Simulation summary

[DFT-LDA] SnF4 in I4/mmm, biaxially strained by +1.6% in the (001) plane: calculated E_gap = 3.44 eV
[GLLB-SC] TiSi2O6 in C2, biaxially strained by -3% in the (001) plane: calculated E_gap = 6.84 eV